Task: estimate the DFT (r2SCAN) result for a slab model of the (110) surface of YMnAu4 (thickness ~8 Å, Cu replacing the outermost Au atoms).
Answer: largest spin moment on one atom 4.379 μB

Q: What does hybrid DFT (HSE06) give for FrRbK2Br3Cl in Pm?
A: The formation energy is -1.93 eV/atom.

Q: What does hybrid DFT (HSE06) give for the (010) TaW3Mo4 surface in Immm (6.7 Å thick film)?
A: The work function is 4.83 eV.

Task: estimate the r2SCAN+SOC result for an As-on-Te substitution (site 4 of 5) in Hg5ZnSeTe5 in P1 (1 out of 15) (remark: doubtful: it includes the strain energy of another functional's geometry).
Answer: substitution energy 0.84 eV

Task: estimate the vdW-DF-cx result for the (11-20) surface of MnFe2Ni in P3m1 (7.3 Å film).
Answer: calculated band gap 0.00 eV

Task: estimate the vdW-DF2 result for the (100) YMnSiN surface in P4/nmm (7.2 Å thick film).
Answer: calculated band gap 0.00 eV

Q: What does DFT (r2SCAN) give for TiCr2O6 in P-31m?
A: The magnetic moment is 0.44 μB/atom.

Q: What does HSE12s give for the (001) Pb2SnS3 surface in Immm (12.4 Å thick film)?
A: The calculated band gap is 1.25 eV.

Q: What does r2SCAN+SOC give for CaAgGa4 in C2/m (remark: doubtful: it includes the strain energy of another functional's geometry)?
A: The formation energy is -0.26 eV/atom.

Q: What does DFT-PBEsol give for Cd3O2S in Cc?
A: The formation energy is -0.86 eV/atom.

Q: What does HSE06+D3(BJ) give for a 2D sheet of MgZnBi in C2/m (1L) (remark: doubtful: it includes the strain energy of another functional's geometry)?
A: The formation energy is 0.15 eV/atom.

Q: What does r2SCAN+D3(BJ)-ATM give for arsenious sulfide in Pnma?
A: The calculated widest gap near the Fermi level is 1.327 eV and the calculated gap between filled and empty levels is 1.327 eV.
Experiment gives As2S3 (amorphous) an optical gap of 2.32 eV (Tauc plot).